We ran LAK on r²SCAN geometries on a Zn atom (bonded to 5 O; 3.91 Å from the defect) at an O vacancy (charge 0; the missing O was bonded to 1 In and 3 Zn; nearest metals Zn at 1.7 Å, Zn at 1.9 Å, In at 2.0 Å, Zn at 2.5 Å and Ga at 3.5 Å) in amorphous InGaZnO4 (remark: such values missed their lab check; a learned potential made the glass; it may ionize in a larger cell) and found that its ⁶⁷Zn quadrupole coupling constant (C_Q) is 24.0 MHz.